Calculated properties

HSE06 predicts that an O vacancy with added 2 H near the interface of amorphous Al2O3 on bixbyite In2O3(001) (1.2 Å into the amorphous Al2O3 from interface 1) (remark: one site in one model; one charge is only metastable; the passivant doesn't stay bonded at the defect; includes a wider rearrangement of the stack; its depth differs with its charge; this method missed its lab check) has an ε(+4/+2) relative to the valence band maximum of bixbyite In2O3 of 2.91 eV.